Calculated properties

AuCaAs (space group #186) by PET-OMAD-S (machine-learned potential) => Hill-averaged shear modulus G_H 31.84 GPa, aggregate Young's modulus Y (VRH) 81.76 GPa, single-crystal elastic constant C11 150.8 GPa, single-crystal elastic constant C12 76.93 GPa, single-crystal elastic constant C13 28.78 GPa, single-crystal elastic constant C33 67.06 GPa
CrLiRb2I6(10-10) slab (space group #164), slab thickness = 6.8 Å by HSE06 => surface energy 0.06 J m-2
AlIn5As6 (space group #5), Sn_Al, 1-in-4 replacement by HSE06 (remark: doubtful) => ΔE_sub 1.54 eV
LiNaTe(010) slab (space group #62), slab thickness = 9.1 Å by GW (G0W0 from PBEsol) => calculated band gap E_g 3.68 eV